First-principles data

Crystal	Symmetry	Functional	Result
PoAlGaS4	No. 82	GGA-PBEsol	static dielectric constant 13.0
La2NiZn	Amm2	r2SCAN meta-GGA	lowest optical phonon at the zone centre (negative if imaginary) 50.40 cm⁻¹